Calculated properties

Q: What does r²SCAN give for La3Ru2Sn7 in P2/m?
A: The cell length a is 4.720 Å, the unit cell dimension b is 4.714 Å and the c lattice constant is 14.19 Å.